First-principles data

PdCu6 in R-3m, Ag substituting for Cu (site 3 of 3), 1 in 24 by DFT-HSE06 => substitution energy 0.18 eV
monoclinic Zn₂Ag₃ in C2/m by DFT-HSE06 (remark: doubtful: it includes the strain energy of another functional's geometry) => formation energy per atom -0.05 eV atom⁻¹
AgCu2O4 in C2/c, Cd substituting for Cu, 1 in 8 by DFT-HSE06 => substitution energy 0.07 eV
tetragonal Mo₂RhCo in P4/mmm by HISS => density of electronic states g(E) within roughly 0.4 eV on either side of the Fermi level 0.392 states/eV per atom